Computed values

Task: estimate the PBEsol+D3 result for a sheet of InSbSe (Pm) (2 layers).
Answer: theoretical minimum direct energy gap 1.286 eV

Q: What does HISS give for the (010) surface of K2PbSSe (P21/m) (8.6 Å film)?
A: The theoretical minimum direct energy gap is 2.868 eV.